## tetragonal ordered Zr2Ge0.5Si0.5 (I422, tetragonal)
r2SCAN results
phonon-limited resistivity at 300 K: 21 μΩ cm

## tetragonal Sc2AsSe (P4/mmm, tetragonal)
PBEsol results
phonon-limited resistivity at 300 K: 19 μΩ cm